DFT results

orthorhombic NiO4V [Imma], biaxial ε∥ = +2.4%, (001) plane / HSE06 / net spin moment 0.17 Bohr magnetons per atom